First-principles data

formula  case  functional  remark  result
bare RuAl(110)  C atom (in C2H6N; bonded to 3 H and N) of reacted Sn(NMe2)4 (split into C6H18N3Sn (on Al and Ru) and C2H6N (on Al and Ru)), coverage 1.00 per nm²  RPBE ΔSCF on r2SCAN+rVV10 geometries  not checked against measurements; other products may be lower  Fermi-referenced carbon 1s binding energy plus the adsorbate-free surface's work function, minus the 1s binding energy of carbon bonded to 3 H and N in gaseous Sn(NMe2)4 -1.20 eV
gaseous Zn(NEt2)2  name: bis(diethylamido)zinc  ωB97M-V//ωB97X-D3(BJ)  not checked against measurements; the ion is at best metastable  adiabatic EA -0.26 eV; first VDE of the corresponding monoanion 1.03 eV